{"formula": "SrSc2TiO6", "sg": "Pmn21", "case": "neutral O vacancy (site 1 of 4), 40-atom cell, from the pure elements", "xc": "PBEsol", "formation energy [eV]": 5.42}
{"formula": "Ti₄O₅", "sg": "I4/m, no. 87", "case": "silver-for-titanium substitution, 1 in 16", "xc": "LDA", "N(E) within ~0.4 eV of E_F [states/eV per atom]": 0.375}
{"formula": "PtV₂Te₆", "case": "arsenic-for-tellurium substitution (next to 1 Pt and 2 V) in a sheet, 1 in 18", "xc": "r²SCAN", "ΔE_sub [eV]": 0.69}
{"formula": "Ag₂Cu₂TiS₄", "sg": "I4̄2m, no. 121", "case": "aluminum-for-titanium substitution, 1 in 4", "xc": "r2SCAN+D3(BJ)", "remark": "doubtful: the moment doesn't fit the electron count, so bands are partly filled on this k-mesh", "calculated maximum gap around the Fermi energy [eV]": 1.720, "calculated E_gap (HOMO-LUMO) [eV]": 0.000}
{"formula": "LiLa₂FeO₆", "sg": "R3̄, no. 148", "case": "yttrium-for-lanthanum substitution, 1 in 8", "xc": "MS0", "remark": "not the ground state", "total magnetic moment per cell [μB]": 12, "maximum local spin moment [μB]": 2.361}
{"formula": "Na₂ThAs₂", "sg": "P3̄m1, no. 164", "xc": "HSE06", "calculated lowest direct bandgap [eV]": 2.090}
{"formula": "ZrSnSiGeO₈", "sg": "I4̄m2, no. 119", "xc": "rigid-ion Morse (force field)", "K_0 [GPa]": 224}
{"formula": "Ag₂S₃(100) surface", "sg": "Fdd2, no. 43", "case": "9.0 Å film", "xc": "WC", "ionization potential [eV]": 5.51}
{"formula": "Ti₆Bi₂As", "sg": "P31m, no. 157", "xc": "v2-sregTM", "N(E) within ~0.4 eV of E_F [states/eV per atom]": 0.944}
{"formula": "BeAl₂Te₄", "sg": "I4̄, no. 82", "case": "neutral aluminum vacancy defect (site 2 of 2), 35-atom cell", "xc": "r2SCAN+D3(BJ)", "total magnetic moment per cell [μB]": 1, "maximum local spin moment [μB]": 0.115}
{"formula": "SrPd₂Ga", "sg": "P6₃/mmc, no. 194", "case": "neutral strontium vacancy defect, 32-atom cell", "xc": "SOGGA", "N(E) within ~0.4 eV of E_F [states/eV per atom]": 0.445}
{"formula": "Si7C4Ge3", "sg": "P1", "case": "neutral Si vacancy (site 2 of 7), 28-atom cell, from the pure elements", "xc": "r2SCAN+SOC", "formation energy [eV]": 1.17}
{"formula": "AlB₂", "sg": "P6/mmm, no. 191", "case": "cobalt-for-aluminum substitution, 1 in 18", "xc": "PBEsol+SOC", "maximum local spin moment [μB]": 1.275, "largest absolute orbital contribution to an atom's magnetic moment [μB]": 0.048}
{"formula": "U2Co2In", "sg": "P4/mbm", "case": "Zn substituting for In, 16.7% Zn", "xc": "HSE06", "N(E) within ~0.4 eV of E_F [states/eV per atom]": 0.728}
{"formula": "Ti5Nb2", "sg": "C2/c", "case": "(001) surface, 13.4 Å film", "xc": "PBEsol", "N(E) within ~0.2 eV of E_F [states/eV per atom]": 1.444}
{"formula": "auricupride (AuCu₃)", "case": "silver-for-copper substitution, 1 in 24", "xc": "PBEsol+D3(BJ)", "N(E) within ~0.4 eV of E_F [states/eV per atom]": 0.297}
{"formula": "YScSe₂", "sg": "P4/mmm, no. 123", "case": "neutral interstitial yttrium, 32-atom cell", "xc": "r²SCAN", "maximum host-atom displacement [Å]": 3.024}
{"formula": "KNaTeBr₆(112̄0) surface", "sg": "P312, no. 149", "case": "11.0 Å film", "xc": "HISS", "remark": "doubtful: it includes the strain energy of another functional's geometry", "E_surf [J m-2]": 0.21}
{"formula": "Cr₂Rh₃Zn", "sg": "P4/mmm, no. 123", "xc": "PBEsol", "N(E) within ~0.2 eV of E_F [states/eV per atom]": 1.072, "spin polarization near E_F [%]": 81.24, "Hill-averaged shear modulus G_H [GPa]": 53.66, "Hill-averaged Young's modulus [GPa]": 148.9, "stiffness matrix element C11 [GPa]": 236.0, "stiffness matrix element C12 [GPa]": 222.4}
{"formula": "Ba₂SrCaP₂O", "sg": "Immm, no. 71", "xc": "HSE06", "K_0 [GPa]": 52}
{"formula": "PdPtSb2", "sg": "P-3m1", "case": "neutral Pd-on-Sb antisite, 36-atom cell, from the pure elements", "xc": "PBEsol", "remark": "doubtful", "formation energy [eV]": 0.99}
{"formula": "ordered HfTi₂Si₀.₅Ge₀.₅O₈", "sg": "Immm, no. 71", "xc": "HSE06", "median photon energy of the optical transitions [eV]": 8.510}
{"formula": "HgI₂", "case": "neutral mercury vacancy defect in a sheet, 24-atom cell, Hg-rich", "xc": "SG4", "remark": "doubtful: it includes the strain energy of another functional's geometry", "formation energy [eV]": 1.37}
{"formula": "D019 WIr₃", "sg": "P6₃/mmc, no. 194", "case": "indium-for-tungsten substitution, 1 in 6", "xc": "HSE06", "N(E) within ~0.4 eV of E_F [states/eV per atom]": 0.334}